DFT results

Formula & Space group & System & Functional & Remark & Result \\
\hline
SiO2 on 4H-SiC(11-20) & - & C atom (bonded to 2 C at 1.64 to 1.65 Å and 1 Si at 1.82 Å; 0.7 Å from the defect's centre; 1.2 Å into the 4H-SiC from the interface) at a Si vacancy (charge -2; 0.7 Å into the 4H-SiC from the interface) in a stack & r2SCAN ΔSCF on HSE06 geometries & atoms' shifts narrowly missed their lab check; one small model of the interface; atoms move off their sites; not converged with the cell's size & core-level C 1s binding-energy shift (relative to the mean line inside the 4H-SiC without the defect) 0.68 eV \\
bare C54-TiSi2(001) & - & Cl atom (in CH3AlCl2; bonded to Al, and to Ti of the surface; one of 2 alike) of reacted AlMeCl2 (inserted into a surface bond), coverage 0.64 per nm² & r2SCAN+rVV10 & the thin slab distorts; the surface is metastable, as it has a lower form; other products may be lower & bond length Cl-Al 2.32 Å; bond length Cl-Ti (to the surface) 2.55 Å; height above the adsorbate-free surface's top heavy atom 2.5 Å \\
beta-Si3N4 & P63/m, No. 176 & interstitial gold atom (Au_i), q = +1, defect density 1×10²⁰ cm⁻³, without phonon-carrier scattering & PBEsol (partly with r2SCAN force constants) + T-matrix and Boltzmann transport & the same calculation in r2SCAN missed its lab check on dopants that give free carriers; the defect's scattering is probably a little low; this method makes the pure crystal's conductivity far too high & mean phonon-defect scattering rate (2 THz) 21 ns⁻¹; mean phonon-defect scattering rate (3 THz) 390 ns⁻¹; mean phonon-defect scattering rate (4 THz) 24 ns⁻¹; mean phonon-defect scattering rate (6 THz) 30 ns⁻¹; mean phonon-defect scattering rate (8 THz) 25 ns⁻¹; mean phonon-defect scattering rate (12 THz) 33 ns⁻¹ \\
Ge(OH)2F-SiH3 + HO2⁻ reaction in aqueous solution (Ge–Si bond oxidation, SiGe cluster model) & - & microsolvated by 3 additional H2O, c(etchant) = 1 mol/L, oxidation in multiple steps & ωB97M-V/SMD//B3LYP-D4 & this method missed its lab check; the change with temperature is unreliable; another path, with a much lower barrier, may be taken instead; ωB97M-V's barriers for Ge and SiGe are far above those from measured etch rates & Gibbs energy barrier at 80 °C (largest rise from the reactants or any minimum reached first) 40.5 kJ/mol; log10 of the Eyring rate per bond in s⁻¹ (80 °C, 1 mol/L of etchant) 6.9 \\
amorphous Ga-Zn mixed oxide with a molar Ga-to-Zn ratio of 5:1 & - & O atom (bonded to 3 Ga and 1 Zn at 1.88 to 2.07 Å), quenched, defect-free, sample ID 5 & r2SCAN & such values missed their lab check; a learned potential made the glass & quadrupole coupling C_Q of ¹⁷O 2.31 MHz; field-gradient asymmetry η 0.53 \\
initially bare 4H-SiC(11-20) after adsorption of 0.9 HBr per nm² & - & reaction HBr(g) → HBr(surface, split or whole), cell area 1.07 nm² & rev-vdW-DF2//r2SCAN+rVV10 & r2SCAN+rVV10 missed its lab check on metals & mean reaction energy (from zero up to this coverage) -3.23 eV \\
O diffusion along the Σ7 (21-30)[0001] symmetric tilt grain boundary in hcp Ru & - & - & PBEsol & the same calculation in r2SCAN missed its lab check & segregation energy from its most stable site in bulk Ru (negative if bound) -2.18 eV \\
the aqueous cleavage of the Si-N bond of Si(OSiH3)(NH2)2-NHSiH3 (a cluster model of silicon oxynitride) by HO2⁻ (keeping its O-O bond) & - & 3 further explicit waters, etchant at 1 mol/L, associative path & ωB97M-V/C-PCM//B3LYP-D4 & this method missed its lab check; in ωB97M-V/SMD it lies below a neighboring minimum, so is no barrier from that side & Gibbs energy of the second transition state relative to the separated reactants (H transfer, 25 °C) 44.2 kJ/mol \\